According to r2SCAN on r2SCAN+rVV10 geometries, intact adsorbed Ta(NMe2)5 on silicon (100) surface in the 2×1 reconstruction with one hydrogen atom bonded to each dimer atom (0.85 nm⁻² coverage) has a vacuum level with the adsorbate relative to that of the adsorbate-free surface of -0.34 eV.
At the CCSD(T)//ωB97X-D3(BJ) level, gaseous SiF3(OSiMe3) (name: trifluoro(trimethylsiloxy)silane) (remark: not checked against measurements) shows a vertical IE of 11.05 eV and an adiabatic IE of 9.85 eV.
At the one-shot HSE06 on r2SCAN+rVV10 orbitals and geometries level, Pmn21-HfO2 (polar orthorhombic) as a freestanding (011) slab 5 cation layers thick (indexed on a 3.4 × 5.1 × 3.8 Å cell, at -3% biaxial strain, bare, faces named by its polarization as cut) (remark: not checked against measurements; the film left that phase as it relaxed, and what it became depends on the search) shows a surface excess energy per unit area, averaged over both sides and referenced to the equally strained crystal of 0.606 J m⁻² and an energy relative to the unstrained bulk monoclinic (P21/c) phase of 377.8 meV per cation.
At the r2SCAN meta-GGA level, the complex of substitutional Cu_Ni with off-centre O_Ni in nickel monoaluminide (Pm-3m, no. 221) (structure type: CsCl, supercell: 108 sites, pair distance: 5.71 Å, site-to-site distance: 4.96 Å, shared host neighbors: none, O coordination: 4 Al + 1 Ni) shows a minimum O-Al distance of 1.97 Å and a displacement of O from the ideal lattice site of 1.17 Å.